Simulation summary

GGA-PBEsol gives Pb4MgS4Se (Cm) a Mg-site bond length averaged over the 6 nearest neighbours of 2.715 Å. GGA-PBEsol gives CuMgS2 (C2/m) a Mg-site bond length averaged over the 6 nearest neighbours of 2.585 Å. GGA-PBEsol gives ordered Cd0.25Mg0.75F2 (C2/m) a Mg-site bond length averaged over the 6 nearest neighbours of 2.008 Å.